Calculated properties

When H-free amorphous silicon oxycarbide (9% C) with one extra Sn atom (EF − E_VBM = Eg/2) is calculated with r2SCAN+rVV10 on r2SCAN geometries (remark: not checked against measurements; the glass is a bond-switching model; no lower charge was tried), the equilibrium charge state is 0.00 e.
When a free-standing 1.3 nm diameter [111] nanowire of RhSi (P213) (84 atoms per repeat, as Rh42Si42, 300 K, current along the wire) is calculated with RPBE on rescaled r2SCAN geometries (remark: not checked against measurements; partly reconstructed from the ideal cut), the conductance in the ballistic limit is 2.14 G₀, the G_ballistic/A is 0.122 ×10¹⁵ S/m², the ballistic conductance per area normalized to the bulk value is 1.16 and the conductivity relative to bulk at the same constant relaxation time is 0.390.